Co5Fe3 (Cmmm)
functional: r2SCAN meta-GGA
Fe 3d PDOS at E_F (states/eV/Fe atom): 0.50
Co 3d PDOS at E_F (states/eV/Co atom): 0.61

Zr3Co8Ga (P3m1)
functional: r2SCAN meta-GGA
number of electrons in occupied 4d states per Zr atom: 3.2
normalized first moment of the occupied Zr 4d projected density of states about E_F: -2.63 eV
number of electrons in occupied 3d states per Co atom: 7.8
normalized first moment of the occupied Co 3d projected density of states about E_F: -2.60 eV
number of electrons in occupied 4s states per Ga atom: 1.2
normalized first moment of the occupied Ga 4s projected density of states about E_F: -7.32 eV